Calculated properties

Mn5Cu (Cmmm, #65)
functional: r²SCAN
bulk modulus: 81 GPa

Ca2RuAu3O6 (C2/m, #12)
functional: r²SCAN
formation energy: -1.5 eV/atom

ordered Sr0.5Ca0.5O (R-3m, #166), (0001) in-plane biaxial strain of -2%
functional: PBEsol
mean electron effective mass: 0.51 m_e

ScNiCuAl (P-3m1, #164)
functional: PBEsol
elastic constant C33: 186.8 GPa
elastic constant C44: 48.97 GPa
Poisson's ratio (Hill average): 0.297
longitudinal speed of sound in a polycrystal: 6.012 km/s
transverse speed of sound in a polycrystal: 3.230 km/s
elastic Debye temperature: 439.6 K

GeSn6C (R3m, #160), at a pressure of 4 GPa
functional: MS0
density of states within about 0.2 eV of the Fermi level: 0.298 states/eV per atom

CH4N2Se (P4/nmm), at 2 GPa
functional: evGW0@r2SCAN
calculated smallest direct gap: 6.671 eV

Ti2ZrSeTe5 (P3m1)
functional: r2SCAN+D3(BJ)
volume: 27 Å³/atom

Cd3Zn5S4Se4 (P3m1, #156)
functional: MACE-MPA-0 (machine-learned potential)
formation energy: -0.7 eV/atom